Simulation summary

Formula; Space group; System; Method; Remark; Result
TiN; No. 225; atomic N_ads on the (100) face, unreconstructed, with the step along [010], on the vicinal (501) surface with terraces 10.5 Å wide, one N per 8.4 Å of step, with N at the step, bonded to 1 Ti of the step's foot and 1 Ti of the step's edge; r²SCAN+rVV10 on rescaled PBEsol geometries; not checked against measurements; energy relative to the most stable terrace site -2.20 eV
gas-phase dissociative electron attachment e⁻ + V(tBu)Cl3 → V(tBu)Cl2 + Cl⁻; -; -; PBE0-D3(BJ)//ωB97X-D3(BJ); not checked against measurements; minimum energy thermochemically required for the reaction at 0 K -0.09 eV
α-cristobalite SiO2(101) with 4.9 single silanols per nm²; -; band of the O-H stretch of hydrogen-bonded OH bonded to Si (one mode per cell) at the reacting site after the step O-HfCl3* + O → O-HfOCl2* + Cl (earlier: HfCl4 binds at O-H and loses Cl as HCl), 1.6 nm² cell; rev-vdW-DF2; "such values missed their lab check in r2SCAN+rVV10; the product may have lower forms"; vibrational frequency in the harmonic approximation 3105 cm⁻¹
single Ta atom adsorbed on monolayer MoTe₂; -; -; rev-vdW-DF2; "the same calculation in r2SCAN+rVV10 missed its lab check on metal adatoms; a closer site of lower spin may have been missed; the adatom is metastable, as it's lower once it enters or rearranges the surface"; adatom binding energy relative to the free atom (negative = bound) -2.226 eV
clean Ge(100)-p(2×2) with buckled dimers; -; "reaction Ti(NMe2)3* → Ti(NMe2)2* + NMe2* (further dissociation; following Ti(NMe2)4 → Ti(NMe2)3* + NMe2*; the grafted Ti is bonded to one Ge of the surface), 1.28 nm² cell"; rev-vdW-DF2//r²SCAN+rVV10; "not checked against measurements; the reference surface isn't in its lowest form"; "reaction energy, E(products) − E(reactants) 2.68 eV; reaction energy to the product, at the best site found 1.06 eV"
3C-SiC; F-43m; Ni on Si's site, 3C polytype, charge 0, spin 1, about Cs symmetry, nucleus: C with 3 Si at 1.86 to 1.89 Å and 1 Ni at 1.95 Å, 1.95 Å from the atom with the most spin; r²SCAN on HSE06 geometries; -; atomic spin population (Voronoi partitioning) 0.172 electrons
W; No. 229; Pd randomly substituted for W, 3.0 per 100 lattice sites; PBEsol; -; "typical Pd–Pd nearest-neighbor distance 5.34 Å; typical dNN(Pd→W) 2.74 Å; typical W–W nearest-neighbor distance 2.70 Å"
a-InZnO (In:Zn = 2:1); -; "In atom (neighbours O at 2.03, 2.07, 2.15, 2.21 and 2.33 Å; nearest metal In at 3.10 Å; 2.47 Å from the defect) at an O vacancy (charge +2; the missing O was bonded to 3 In; nearest metals In at 1.9 Å, In at 2.2 Å, In at 2.5 Å, In at 3.0 Å and In at 3.2 Å)"; r²SCAN; "such values missed their lab check, which had only other elements; a learned potential made the glass"; "¹¹⁵In NMR quadrupolar coupling parameter C_Q -260 MHz; quadrupole asymmetry parameter η 0.33"
Si; -; complex of a substitutional S atom and a substitutional Te atom (S_Si–Te_Si), charge +2, C3v symmetry; r²SCAN; -; "mean S–Si distance over 3 neighbors of the defect S atom in a 64-site cell with one k-point 2.284 Å; net integrated spin magnetization 0 μB"
single Al atom adsorbed on the bare (-111) surface of monoclinic HfO₂; -; -; transition-state theory on rev-vdW-DF2 with r²SCAN+rVV10's prefactor; the same calculation in r2SCAN+rVV10 missed its lab check on barriers; "single-path hopping rate in the second most favorable direction at 25 °C 0.00030 s⁻¹; single-path hopping rate in the second most favorable direction at 100 °C 0.63 s⁻¹; single-path hopping rate in the second most favorable direction at 250 °C 4000 s⁻¹; single-path hopping rate in the second most favorable direction at 400 °C 520000 s⁻¹"
wurtzite ZnO; P63mc; As on O's site, charge -1; HSE06 (partly with r²SCAN force constants) + T-matrix; "not checked against measurements; the defect's scattering is probably a little low; a charged defect's resonance can depend on the cell's size"; lowest-lying phonon scattering resonance frequency, phase-shift derived, sharp or broad 2.1 THz
c-BN; -; vanadium substituting for B, charge +2, atom: N with 3 B at 1.59 Å and 1 V at 1.75 Å, 1.7 Å from the defect; r²SCAN; -; "net Bader charge on N in the ground state -1.81 e; change in N Bader charge relative to the perfect crystal 0.38 e"
monoclinic ZrO₂; -; complex of C substituting for O and Y substituting for Zr (C_O–Y_Zr), charge -1, on the O site with 4 Zr at 2.15 to 2.27 Å, atom: Y with 6 O at 2.19 to 2.37 Å and 1 C at 2.44 Å, part of the defect; r²SCAN ΔSCF; such values missed their lab check, which had only other elements; "ΔEB(Y 3d) relative to Y_Zr (q = -1) 0.05 eV; initial-state contribution to the Y 3d core-level shift relative to substitutional Y on the Zr site in charge state -1 0.28 eV; final-state screening term in ΔEB(Y 3d) relative to Y_Zr(q = -1) -0.23 eV"
AlN; -; Pt substituting for Al (Pt_Al), net spin 1 μB at charge +2 and 2 μB at charge +1; HSE06; -; "ΔQ (+2/+1) 1.40 amu^½ Å; peak atomic displacement for the +2/+1 charge-state pair 0.12 Å"
ordered Hf₀.₅Zr₀.₅O₂; No. 7; complex of Y substituting for Hf and an O vacancy defect (Y_Hf–Vac_O), polar orthorhombic phase, Hf and Zr in alternate (001) planes, charge 0, spin 1/2, on the O site with 2 Hf and 1 Zr at a mean 2.11 Å, about C1 symmetry, nucleus: O with 1 Hf at 2.00 Å, 1 Zr at 2.12 Å and 1 Y at 2.24 Å, 3.17 Å from the atom with the most spin; HSE06; -; "¹⁷O principal hyperfine coupling constant (smallest in magnitude) -6.03 MHz; ¹⁷O principal hyperfine coupling constant (middle by magnitude) -6.22 MHz; principal component of A(¹⁷O) with the largest absolute value -12.1 MHz; core correction A1c to the ¹⁷O Fermi-contact hyperfine coupling 1.35 MHz"
cubic Y₂O₃; -; complex of Ge substituting for Y and Hf substituting for Y (Ge_Y–Hf_Y), in its lowest form at each charge; r²SCAN; not checked against measurements; "lowest principal value of the defect elastic dipole, q = -2, Fermi energy at the valence-band maximum (expansion positive) -3.1 eV; intermediate principal component of the defect elastic dipole in charge state -2, Fermi energy at the valence-band maximum, positive for a defect that expands the host 6.8 eV; highest elastic dipole principal value for the defect with charge -2, Fermi level at the top of the valence band (expansion positive) 7.8 eV"
hexagonal La2O3; P-3m1; Zr on La's site next to interstitial H, charge +1, spin 1/2, about C1 symmetry, nucleus: La with 7 O at 2.34 to 2.84 Å, 4.78 Å from the atom with the most spin; PBEsol on HSE06 geometries; this charge is never the stable one; atomic spin population (Voronoi partitioning) 0.008 electrons
alpha-Al₂O₃; -; complex of F substituting for O and Hf substituting for Al (F_O–Hf_Al), in its lowest form at each charge; DD-r²SCAN; "the supercell may bias an open shell's anisotropy; not checked against measurements"; "lowest principal value of the defect elastic dipole, q = +1, Fermi energy at the valence-band maximum (expansion positive) 13.8 eV; intermediate principal component of the defect elastic dipole in charge state +1, Fermi energy at the valence-band maximum, positive for a defect that expands the host 18.9 eV; highest elastic dipole principal value for the defect with charge +1, Fermi level at the top of the valence band (expansion positive) 35.2 eV"
near-interfacial V_O defect containing 2 added H atoms, a-HfO₂ on a-SiO₂; -; 2.7 Å into the amorphous HfO2 from interface 1; HSE06; "one site in one model; the passivant doesn't stay bonded at the defect"; "total spin magnetic moment (q = +3) 1 μB; Hirshfeld spin population of the most spin-polarized atom, Hf, charge state +3 0.28 μB"
P diffusion along the Σ3 (111)[1-10] symmetric tilt grain boundary in fcc Rh; -; -; PBEsol; the same calculation in r2SCAN missed its lab check; "substitutional P energy relative to the most stable P site there 0.00 eV; relative stability of the P_Rh–V_Rh pair (energy above the most stable P state there) 1.52 eV; excess energy of interstitial or interstitialcy P over the most favorable P state there 1.50 eV"
monoclinic Ga₂O₃; -; complex of N substituting for O and S substituting for O (N_O–S_O), charge 0, spin 1/2, on the O site with 3 Ga at a mean 1.91 Å and the O site with 3 Ga at a mean 1.87 Å, about C1 symmetry, nucleus: Ga with 4 O at 1.83 to 1.86 Å, 3.29 Å from the atom with the most spin; r²SCAN on HSE06 geometries; this charge is never the stable one; atomic spin population (Voronoi partitioning) -0.002 electrons
amorphous In-Ga-Zn oxide (In:Ga:Zn = 2:1:3); -; O atom (bonded to 3 In and 1 Zn at 2.05 to 2.29 Å), defect-free, quenched sample 6; HSE06 on r²SCAN geometries; "such values missed their lab check; a learned potential made the glass"; NQCC C_Q for ¹⁷O -1.95 MHz
amorphous In-Ga oxide (In:Ga = 1:2); -; "O atom (bonded to 3 In and 1 Ga; 2.67 Å from the defect) at interstitial H (charge -1; as H on metal; nearest metals Ga at 1.7 Å, In at 1.9 Å, Ga at 3.1 Å, Ga at 3.2 Å and In at 3.2 Å)"; r²SCAN; "such values missed their lab check; a learned potential made the glass; usually not the lowest form at this charge; includes a lasting rearrangement of the glass"; "NQCC C_Q for ¹⁷O -1.54 MHz; quadrupole asymmetry parameter η 0.25"
Ni interstitial in a-MgAl₂O₄; -; mean over cells' lowest sites; DD-PBE0 on r²SCAN geometries; "not checked against measurements; a learned potential made the glass; charge or spin leaves the guest in some cells; this method may prefer other sites"; transition level ε(2+/3+) measured from the VBM 0.97 eV
Al₃Hf; No. 139; freestanding [100]-oriented nanowire, 1.49 nm in diameter,, D022 structure, 40 atoms per repeat, as Al30Hf10; PBEsol + non-self-consistent spin-orbit coupling on rescaled r²SCAN geometries; "partly reconstructed from the ideal cut; functionals differ widely on its moments; run without spin, though it may be magnetic"; density of states at the Fermi level 0.658 states/(eV atom)
a-InZnO (In:Zn = 1:2); -; "Zn atom (bonded to 4 O; 2.51 Å from the defect) at interstitial H (charge +1; as a hydroxyl; nearest metals Zn at 2.4 Å, Zn at 2.5 Å, Zn at 2.5 Å, In at 2.6 Å and Zn at 2.6 Å)"; LAK on r²SCAN geometries; "such values missed their lab check; a learned potential made the glass"; ⁶⁷Zn quadrupolar coupling constant C_Q -20.6 MHz
a-GaZnO (Ga:Zn = 1:1); -; "O atom (bonded to 2 Ga and 2 Zn; 2.70 Å from the defect) at an O vacancy holding one H (charge -1; as H on metal; the missing O was bonded to 2 Ga and 1 Zn; nearest metals Ga at 1.2 Å, Ga at 1.8 Å, Zn at 2.1 Å, Ga at 3.4 Å and Ga at 3.7 Å)"; r²SCAN; "such values missed their lab check; a learned potential made the glass; metals trap two of the electrons"; "NQCC C_Q for ¹⁷O 2.92 MHz; quadrupole asymmetry parameter η 0.45"
atomic hydrogen adsorbed on ruthenium (0001) with iodine preadsorbed at 4.9 atoms/nm²; -; 1.02 nm² cell; optB88-vdW//rev-vdW-DF2; the same calculation in rev-vdW-DF2 missed its lab check on clean surfaces; "ΔEf (vs. H₂(g)) -0.30 eV; coverage-induced change in adsorption energy from the clean surface (positive if weaker) 0.26 eV"
shorted capacitor of tetragonal (P42/nmc) ZrO2 (100) between O-ended RuO2(100) electrodes; -; 8 cation planes thick, clamped to the polar phase's lattice, pseudocubic indices, fourfold axis in the plane along the polar phase's long axis, rutile RuO2 strained to fit the film, single domain, at the narrower of its two interfaces; r²SCAN+rVV10; "not checked against measurements; an electrode reconstructed; an interface reacted; the film reconstructed here"; "areal number density of film O to electrode Ru contacts 8.8 per nm²; shortest O(film)–Ru(electrode) distance 1.89 Å; average O(film)–Ru(electrode) contact distance 1.96 Å; areal number density of film Zr to electrode O contacts 11.3 per nm²; shortest Zr(film)–O(electrode) distance 2.00 Å; average Zr(film)–O(electrode) contact distance 2.24 Å"
the reaction Ru(EtCp)2* → Ru(cyclo[C(CHCH3)CHCHCHCH])(EtCp)* + H* on Al-terminated RuAl(100) precovered with 4.3 C2H5 per nm²; -; 1.61 nm² cell; harmonic transition-state theory on r²SCAN+rVV10//rev-vdW-DF2; "the same calculation in rev-vdW-DF2 missed its lab check on clean surfaces' barriers; may be too fast, as any rise to the separated fragments isn't counted"; "base-10 logarithm of the forward reaction rate constant in s⁻¹ at 200 °C -4.3; base-10 logarithm of the forward reaction rate constant in s⁻¹ at 300 °C -1.4; base-10 logarithm of the forward reaction rate constant in s⁻¹ at 400 °C 0.7; log10 of the reactive sticking coefficient at 300 °C, neglecting site blocking by the layer -13.5"
amorphous In-Ga-Zn-O (In:Ga:Zn = 3:1:2); -; "Ga atom (bonded to 4 O; to 5 O without the defect; 2.28 Å from the defect) at an O vacancy holding two H (charge 0; as two H on metals; the missing O was bonded to 2 In, 1 Ga and 1 Zn; nearest metals In at 2.0 Å, In at 2.2 Å, Ga at 2.3 Å, Zn at 2.8 Å and Ga at 3.3 Å)"; HSE06 on r²SCAN geometries; "such values missed their lab check; a learned potential made the glass; includes a lasting rearrangement of the glass"; ⁷¹Ga quadrupolar coupling constant C_Q 13.1 MHz
reaction IrCp(CO)2* + O* → Ir(CO)2* + cyclo[CH(O)CHCHCHCH]* on Ir(111) precovered with 5.0 O per nm²; -; 1.61 nm² cell; RPBE//rev-vdW-DF2; "an adsorbate's ring lies on the surface, and has nearly left its metal; the barrier may be too low, as DFT didn't follow the whole path; DFT didn't follow the whole path"; activation energy relative to the separately adsorbed reactants 1.09 eV